Calculated properties

formula & symmetry & system & functional & remark & result \\
\hline
GaAl6P3As4 & P-1 & neutral As vacancy (next to 4 Al and 2 Ga), 28-atom cell & DFT-r2SCAN & - & mean outward shift of the defect site's first shell of neighbours 0.185 Å; largest shift of a host atom 0.248 Å \\
monoclinic Sc6As2S & C2/m, monoclinic & - & optPBE-vdW & - & calculated band gap 0.00 eV \\
rhombohedral V2AlN & R-3m, rhombohedral & - & OFR2 & - & density of states within about 0.2 eV of the Fermi level 1.028 states/eV per atom; mean Fermi velocity 2.394 10⁵ m/s \\
rhombohedral ZnGaAsS(11-20) slab & R3m, rhombohedral & thickness t = 9.8 Å & r2SCAN+D3(BJ) & - & calculated smallest direct gap 2.004 eV \\
Y4Zr3O12 & P-1 & V substituting for Zr (site 2 of 2), 1 in 6 & r2SCAN+rVV10 & doubtful: it includes the strain energy of another functional's geometry & substitution energy 4.02 eV \\
trigonal Hf3Ta2NbC6 & P-3m1, trigonal & - & DFT-PBEsol & - & density of states within about 0.4 eV of the Fermi level 0.277 states/eV per atom \\
MgPbSnSe3 & P3m1 & (11-20) surface, 8.3 Å film & DFT-HSE06 & - & ionization potential 5.17 eV \\
celestine (SrSO4) & - & (001) facet, thickness t = 6.9 Å & HSEsol & - & calculated smallest direct gap 6.874 eV \\